## K4IBrCl2F4 (No. 38)
DFT-r2SCAN results
calculated E_gap: 2.25 eV